First-principles data

CoPd$_2$ (001) in C2/m, t$_{film}$ = 5.9 Å; HSE; calculated band gap: 0.00 eV
GeO$_4$Sr$_2$ in I4/mmm; HSE; calculated band gap: 4.63 eV
Pb2Sn2SSe3 in P4mm, (110) surface, 14.9 Å film; sX-LDA; calculated band gap: 0.38 eV
CaHfIr$_2$Zr in I$\bar{4}$m2; HSE; calculated band gap: 0.00 eV
Au$_2$Pd$_2$V (110) in I4/mmm, t$_{film}$ = 7.8 Å; r2SCAN+SOC; calculated band gap: 0.00 eV
Pt$_4$S$_5$Te$_3$ in Pm; r2SCAN+D3(BJ); calculated band gap: 0.00 eV
S$_3$SnTeZr in Cm; rev-vdW-DF2; calculated band gap: 0.00 eV
Ta4C2N in R-3m; r²SCAN; calculated band gap: 0.00 eV
AgAuCu$_2$Sn$_2$ in Cmcm; r2SCAN+SOC; calculated band gap: 0.00 eV
C$_3$Hf$_4$LuN$_3$Y in P2/m; rMS-RPBEl; calculated band gap: 0.00 eV
Al$_2$YZn$_2$ in Fmmm; r²SCAN; calculated band gap: 0.00 eV
AgMgSr (100) in P4/nmm, t$_{film}$ = 11.3 Å; HSE; calculated band gap: 0.00 eV
CoNi$_4$Sc$_5$ in P4/mmm; r²SCAN; calculated band gap: 0.00 eV
Pt$_6$Zn$_5$Zr (010) in Cmmm, t$_{film}$ = 12.0 Å; HSE; calculated band gap: 0.00 eV
Sc2Se3 in Fddd, (010) surface, 5.4 Å film; HSE; calculated band gap: 2.31 eV; vs observed: bulk Sc2Se3 (Fddd): band gap = 2.13 eV
GaPt$_2$Sc$_2$, thin (100)-oriented layer, thickness t ≈ 8 Å (ordered-cell indices); HSE; calculated band gap: 0.00 eV